| Crystal | Symmetry | Case | Functional | Result |
|---|---|---|---|---|
| AuMnS2 | P2/c | - | PBEsol+DMFT | largest long-lived d-shell local moment in the paramagnetic state 2.963 μB; maximum instantaneous local moment of a d shell 3.281 μB |
| ordered Hf0.5Zr0.5Fe2 | F-43m, cubic | uniaxial strain ∥ [001]: -1% | PBEsol+DMFT | largest long-lived d-shell local moment in the paramagnetic state 0.757 μB; maximum instantaneous local moment of a d shell 1.940 μB; quasiparticle mass renormalization 1.901 |
| Hf3TiSe7Te | P3m1, trigonal | at the lattice parameters of Hf3ZrSe7Te | PBEsol+DMFT | largest long-lived d-shell local moment in the paramagnetic state 0.036 μB; maximum instantaneous local moment of a d shell 1.490 μB; quasiparticle mass renormalization 1.137 |
| Ru2Hf2C3 | C2/m, monoclinic | uniaxial strain ∥ [001]: +2.25% | PBEsol+DMFT | largest long-lived d-shell local moment in the paramagnetic state 0.109 μB; maximum instantaneous local moment of a d shell 1.554 μB; quasiparticle mass renormalization 1.087 |
| Hf2Ir2Co2SnAl | P-4m2, tetragonal | - | PBEsol+DMFT | largest long-lived d-shell local moment in the paramagnetic state 0.988 μB; maximum instantaneous local moment of a d shell 1.577 μB; quasiparticle mass renormalization 3.182 |
| Cu2MnZrS4 | Fmm2, orthorhombic | - | PBEsol+DMFT | largest long-lived d-shell local moment in the paramagnetic state 4.650 μB; maximum instantaneous local moment of a d shell 4.690 μB |
| Mg3ZnV2O8 | R-3m, rhombohedral | uniaxial strain ∥ [0001]: +1.2% | PBEsol+DMFT | largest long-lived d-shell local moment in the paramagnetic state 0.989 μB; maximum instantaneous local moment of a d shell 1.538 μB |
| FeAg3F7 | Cmmm, orthorhombic | sheared by +1.8% between the [100] and [001] axes | PBEsol+DMFT | largest long-lived d-shell local moment in the paramagnetic state 4.818 μB; maximum instantaneous local moment of a d shell 4.835 μB |